DFT results

Formula & System & Theory & Remark & Number of N-Al bonds per unit area across the electrode/oxide interface [per nm²] & d_avg(N-Al) across the electrode/oxide interface [Å] & Number of Ti-O bonds per unit area across the electrode/oxide interface [per nm²] & d_avg(Ti-O) across the electrode/oxide interface [Å] \\
\hline
TiN(001)/a-Al2O3/TiN(001) stack & interface no. 1 & DFT-r2SCAN & one small model of the interface & 6.0 & 1.94 & 11.2 & 2.24 \\